First-principles data

With scalar-relativistic ωB97M-V, we obtain for the Lu–Pb pair (neutral atoms, isolated) (lowest state found, head-on (180° c.m. scattering), c.m. energies) (remark: not checked against measurements; lacks spin-orbit coupling, which matters here) a closest-approach distance at 1 eV of 2.217 Å, a closest-approach distance at 3 eV of 2.088 Å, a closest-approach distance at 10 eV of 1.853 Å, a closest-approach distance at 30 eV of 1.586 Å and a closest-approach distance at 100 eV of 1.283 Å. Calculations on the Lu–Re pair (neutral atoms, isolated) (lowest state found, head-on (180° c.m. scattering), c.m. energies) with scalar-relativistic r2SCAN (remark: not checked against measurements) yield a closest-approach distance at 300 eV of 0.970 Å, a closest-approach distance at 1000 eV of 0.751 Å and a closest-approach distance at 3000 eV of 0.574 Å.